Computed values

Q: What does r²SCAN give for an ordered alloy with Y substituting for 1 of 16 W atoms in W (tungsten) in No. 229 (neutral W15Y cell of symmetry Pm-3m, in tension along [100], other stresses relaxed)?
A: The strain energy (at 1% tensile strain) is 1.9 meV/atom, the strain energy (at 2.5% tensile strain) is 11.5 meV/atom, the strain energy (at 5% tensile strain) is 43.4 meV/atom, the strain energy (at 7.5% tensile strain) is 90.9 meV/atom, the strain energy (at 10% tensile strain) is 148.3 meV/atom and the strain energy (at 12.5% tensile strain) is 211.9 meV/atom.

Task: estimate the r²SCAN+rVV10 result for a 3-atom Sb cluster on β-Si3N4(10-10) with 4.5 NH2 and 4.5 NH per nm² (lowest flat-lying form).
Answer: shortest Sb-Sb distance within the cluster 2.76 Å, shortest distance to a surface N atom 2.34 Å, net Bader charge on the cluster -0.08 e, net Hirshfeld spin moment on the cluster 1.0 μB and adhesion energy against the free cluster frozen in this shape (positive if bound) 1.23 eV

Task: estimate the transition-state theory on HSE06-D3(BJ)//r²SCAN+rVV10 result for the etch step (*Ge)(*Si)GeCl2 + HCl(g) → (*Ge)GeCl3 + *SiH (HCl breaking the Ge-Si back bond; once the site has reacted with 1 HCl) on Cl-terminated Si$_{0.5}$Ge$_{0.5}$(100)-(2×1) with one Cl per dimer atom (at the Ge that starts bonded to Cl at 2.17, Cl at 2.18, Si at 2.41 and Ge at 2.45 Å, whose 2.41 Å bond breaks, 1.22 nm² cell) (remark: r2SCAN+rVV10 missed its lab check on barriers; a lower path may exist; includes the strain of a crowded layer; one random arrangement of the alloy).
Answer: log10 of the rate of crossing the barrier in s⁻¹ (from the gas at 1 Torr, per free site, 25 °C) -26.4, log10 of the rate of crossing the barrier in s⁻¹ (from the gas at 1 Torr, per free site, 250 °C) -14.0, log10 of the rate of crossing the barrier in s⁻¹ (from the gas at 1 Torr, per free site, 600 °C) -7.2, log10 of the rate constant of crossing the barrier in s⁻¹ (from the adsorbed state, 25 °C) -20.3 and log10 of the rate constant of crossing the barrier in s⁻¹ (from the adsorbed state, 250 °C) -6.8

Task: estimate the ωB97M-V/SMD//B3LYP-D4 result for HBr-mediated Al–O bond scission in the Al$_{2}$O$_{3}$ model cluster Al(OH)$_{2}$(H$_{2}$O)-OAl(OH)$_{2}$(H$_{2}$O) in water (3 further explicit waters, etchant at 1 mol/L, its parts already together, direct path with no adduct) (remark: this method missed its lab check; includes the metal's uptake of water; the metal may hold too few waters; forms with a further bridge, which can be much lower, were left out).
Answer: electronic energy of the reactant complex relative to the separated reactants -134.9 kJ/mol and electronic energy of the product complex relative to the separated reactants -91.7 kJ/mol

Task: estimate the RPBE + harmonic transition-state theory on rescaled r²SCAN geometries and vibrations result for diffusion of interstitial nitrogen in RuO$_{2}$ (ruthenium dioxide) in No. 136 (at rest N takes a site of O and pushes that atom out, under 1 bar of N2, as if the solution stayed dilute and no compound formed) (remark: not checked against measurements; run without spin, though r2SCAN would give the crystal moments).
Answer: log10 of the permeability in atoms/(m s) (100 °C) -55.0, log10 of the permeability in atoms/(m s) (400 °C) -22.3 and log10 of the permeability in atoms/(m s) (800 °C) -7.0

Q: What does DD-PBE0 on HSE06 geometries give for Al on Hf's site next to N on O's site in HfZrO4 in Pc (polar orthorhombic phase, Hf and Zr in alternate (001) planes, charge +1, spin 1/2, on the O site with 2 Hf and 1 Zr at a mean 2.11 Å, about C1 symmetry, nucleus: Hf with 7 O at 2.08 to 2.29 Å, 3.13 Å from the atom with the most spin) (remark: the isotropic part lacks core polarization)?
A: The isotropic ¹⁷⁷Hf hyperfine coupling a is 24.6 MHz and the axial ¹⁷⁷Hf hyperfine coupling b (A∥ = a + 2b) is 2.21 MHz.

Q: What does r²SCAN give for an O atom (bonded to 1 Ga and 2 Zn; to 1 In, 1 Ga and 2 Zn without the defect; 2.48 Å from the defect) at an O vacancy (charge +2; the missing O was bonded to 2 In, 1 Ga and 1 Zn; nearest metals Ga at 2.1 Å, In at 2.3 Å, Zn at 2.6 Å, In at 3.1 Å and Zn at 3.3 Å) in amorphous indium gallium zinc oxide with an atomic ratio of In:Ga:Zn = 1:2:1 (remark: such values missed their lab check; a learned potential made the glass)?
A: The quadrupole coupling C_Q of ¹⁷O is 3.65 MHz and the field-gradient asymmetry η is 0.88.

Q: What does rev-vdW-DF2 on r²SCAN+rVV10 geometries give for one Xe atom in amorphous phase of GeS$_{2}$ (at one cell's bottleneck, in a ring of 12 Ge and 12 S atoms, centred 2.73 Å from the nearest atom of the undisturbed glass, closest contact Xe to S 3.35 Å) (remark: not checked against measurements; a learned potential made the glass; the top is approximate, as no saddle converged)?
A: The barrier to permeation (highest point of the easiest path through the glass, relative to the free gas) is 0.46 eV and the barrier to diffusion (highest point of the easiest path through the glass, relative to the lowest site) is 0.84 eV.

Q: What does r²SCAN on rescaled PBEsol geometries give for an isolated 0.79 nm thick (0001) slab of Co (cobalt) in No. 194 (4 atomic layers, with 9.6 O atoms/nm² adsorbed in an ordered layer on the top face, 300 K, current along [11-20]) (remark: not checked against measurements)?
A: The ballistic conductance per width is 7.97 G₀/nm, the ballistic conductance per cross-sectional area is 0.772 ×10¹⁵ S/m², the ratio to the bulk's ballistic conductance per area is 0.728, the ratio to the bulk's conductivity (at the same constant relaxation time) is 0.480 and the share of the ballistic conductance in the majority spin channel is 38 %.

Q: What does GGA-PBEsol give for $\mathrm{S_{i}}$ in CuAu-I ordered In$_{0.5}$Ga$_{0.5}$As in No. 115 (an ordered alloy, in the lowest form on its migration path) (remark: a rival form or path lies close; not checked against measurements)?
A: The relaxation volume (charge 0) is 20.3 Å³.

Task: estimate the HSE result for a $\mathrm{Zr_{Sc}}$-$\mathrm{N_{O}}$ pair in cubic scandium oxide in No. 206 (in its lowest form at each charge) (remark: the supercell may bias an open shell's anisotropy; not checked against measurements).
Answer: lowest principal value of the elastic dipole (positive if it expands the crystal) (charge +1, Fermi level at the valence band top) 3.4 eV, middle principal value of the elastic dipole (positive if it expands the crystal) (charge +1, Fermi level at the valence band top) 4.5 eV and highest principal value of the elastic dipole (positive if it expands the crystal) (charge +1, Fermi level at the valence band top) 6.2 eV

Q: What does RPBE ΔSCF on r²SCAN+rVV10 geometries give for a C atom (in a molecule with no bond to the surface; bonded to 3 H and C; one of 2 alike) of intact adsorbed Ru(EtCp)2 on (0001) surface of ruthenium with every fcc hollow occupied by one hydrogen atom (coverage 0.99 per nm²) (remark: its lab check passed, but had no case like this)?
A: The core-level C 1s binding energy (from the Fermi level, calibrated to one measured line) is 284.26 eV.